First-principles data

Calculations on rock-salt indium nitride with PBEsol+SOC yield a near-Fermi-level density of states (DOS, window half-width ≈ 0.4 eV) of 0.170 states/eV per atom.
With WC, we obtain for Sc6Bi4SeS (C2/m) a near-Fermi-level density of states (DOS, window half-width ≈ 0.4 eV) of 0.470 states/eV per atom.
With HSE03+SOC, we obtain for monoclinic Al3 Ca3 Co1 Cu2 Sr3 (Cm) (2 GPa) a near-Fermi-level density of states (DOS, window half-width ≈ 0.4 eV) of 0.745 states/eV per atom.
Calculations on monoclinic Ag2 Ir1 La4 Ru1 (Pm) with AM05 yield a near-Fermi-level density of states (DOS, window half-width ≈ 0.4 eV) of 0.668 states/eV per atom.
With SOGGA, we obtain for tetragonal Au1 Cd1 Rh1 Zn3 (I4/mmm) a near-Fermi-level density of states (DOS, window half-width ≈ 0.4 eV) of 0.285 states/eV per atom and a mixing energy relative to RhAu2Zn3 and RhCd2Zn3 in the P4/mmm structure of -20.30 meV/atom.
Calculations on rhombohedral B6 C1 (R-3m) with BEEF-vdW yield a near-Fermi-level density of states (DOS, window half-width ≈ 0.4 eV) of 0.152 states/eV per atom.
Calculations on monoclinic Co1 Fe2 Si1 (C2/m) with r²SCAN yield a near-Fermi-level density of states (DOS, window half-width ≈ 0.4 eV) of 0.741 states/eV per atom, a spin polarisation of the electronic states near the Fermi level of -37.23 %, a frequency of the highest optical mode at Γ in the computed cell of 369.4 cm⁻¹ and a maximum local spin moment of 2.641 μB.
With N12, we obtain for tetragonal Ag2 Ru1 Sc2 (I4/mmm) a near-Fermi-level density of states (DOS, window half-width ≈ 0.4 eV) of 0.425 states/eV per atom.